LAK on r2SCAN geometries predicts that Si-doped InGaZnO₄ (R3m, 25% of In sites substituted, 3.1×10²¹ cm⁻³) (Ga/Zn layer-ordered crystal, periodic neutral dopants, pristine r2SCAN cell, no SOC) (remark: the same calculation in HSE06 missed its lab check) has a computed doped-minus-undoped band gap difference using the host-like band edges of -0.296 eV.

HSE06 on r2SCAN geometries predicts that H-doped InGaZnO₄ (R3m, 6.25% of O sites substituted, 3.1×10²¹ cm⁻³) (crystal with Ga and Zn in separate layers, periodic array of neutral dopants, site beside 1 Ga and 3 Zn, at the undoped r2SCAN lattice, no spin-orbit coupling) (remark: this method missed its lab check) has a computed doped-minus-undoped band gap difference using the host-like band edges of 0.348 eV.

r2SCAN gives c-Ge (Fd-3m) at a substitutional Al doping level of 6.8×10²⁰ cm⁻³ (atomic fraction 1.56%) (periodically doped with neutral impurities, r2SCAN cell parameters from before doping, excluding SOC, CB edge read at the L point) (remark: the same calculation in HSE06 missed its lab check; the band edge that is followed isn't the host's outermost in this method) a computed doped-minus-undoped band gap difference using the host-like band edges of -0.008 eV.

r2SCAN gives the F-43m InAs host with carbon incorporated at 3.12% of the arsenic lattice positions (5.6×10²⁰ cm⁻³) (periodic impurity array (q = 0), undoped r2SCAN+rVV10 latt. params., w/o SOC) (remark: the same calculation in HSE06 missed its lab check) a computed doped-minus-undoped band gap difference using the host-like band edges of -0.086 eV.